We ran HSE06 on r2SCAN geometries on an extra Ti atom in amorphous HfAl2O5 (charge +3, Fermi level at mid-gap, mean over cells' lowest sites) (remark: not checked against measurements; a learned potential made the glass; the glass settled further in some cells) and found that its solution energy referenced to the isolated Ti atom is -7.89 eV.